Computed values

r2SCAN predicts that Sc2NbC2N in P-3m1 has an E_form of -1.21 eV per atom.
time-dependent r2SCAN predicts that Ru2B3 in R-3m has a main peak position of the TDDFT energy-loss function of 27.7 eV.